First-principles data

chalcopyrite MgSiAs2; r2SCAN+rVV10; lattice thermal conductivity κ_a at room temperature from r2SCAN BTE calculations 19.63 W m-1 K-1; lattice thermal conductivity along the b axis at room temperature (BTE, r2SCAN) 19.63 W m-1 K-1; lattice thermal conductivity along [001] at room temperature obtained by solving the BTE with r2SCAN force constants 19.81 W m-1 K-1; thermal-conductivity-weighted median phonon mean free path at room temperature from r2SCAN BTE calculations 217.2 nm; isotopically pure average lattice thermal conductivity at room temperature (r2SCAN, BTE) 19.91 W m-1 K-1; proportion of heat-carrying phonon scattering due to four-phonon interactions in an r2SCAN BTE calculation at room temperature 11.0 %
Cu2SiO3 (space group Cmc21); r2SCAN; lattice thermal conductivity κ_a at room temperature from r2SCAN BTE calculations 4.74 W m-1 K-1; lattice thermal conductivity along the b axis at room temperature (BTE, r2SCAN) 2.83 W m-1 K-1; lattice thermal conductivity along [001] at room temperature obtained by solving the BTE with r2SCAN force constants 3.59 W m-1 K-1; thermal-conductivity-weighted median phonon mean free path at room temperature from r2SCAN BTE calculations 5.8 nm; isotopically pure average lattice thermal conductivity at room temperature (r2SCAN, BTE) 3.74 W m-1 K-1; proportion of heat-carrying phonon scattering due to four-phonon interactions in an r2SCAN BTE calculation at room temperature 20.0 %
RbK2Ag3As2 (space group R-3m); r2SCAN+rVV10; lattice thermal conductivity κ_a at room temperature from r2SCAN BTE calculations 1.22 W m-1 K-1; lattice thermal conductivity along the b axis at room temperature (BTE, r2SCAN) 1.22 W m-1 K-1; lattice thermal conductivity along [001] at room temperature obtained by solving the BTE with r2SCAN force constants 1.05 W m-1 K-1; thermal-conductivity-weighted median phonon mean free path at room temperature from r2SCAN BTE calculations 16.5 nm; isotopically pure average lattice thermal conductivity at room temperature (r2SCAN, BTE) 1.17 W m-1 K-1; proportion of heat-carrying phonon scattering due to four-phonon interactions in an r2SCAN BTE calculation at room temperature 15.6 %
rhombohedral Zn3Al2Se6 (space group R3, rhombohedral); r2SCAN; lattice thermal conductivity κ_a at room temperature from r2SCAN BTE calculations 6.43 W m-1 K-1; lattice thermal conductivity along the b axis at room temperature (BTE, r2SCAN) 6.43 W m-1 K-1; lattice thermal conductivity along [001] at room temperature obtained by solving the BTE with r2SCAN force constants 7.04 W m-1 K-1; thermal-conductivity-weighted median phonon mean free path at room temperature from r2SCAN BTE calculations 140.8 nm; isotopically pure average lattice thermal conductivity at room temperature (r2SCAN, BTE) 6.76 W m-1 K-1; proportion of heat-carrying phonon scattering due to four-phonon interactions in an r2SCAN BTE calculation at room temperature 8.3 %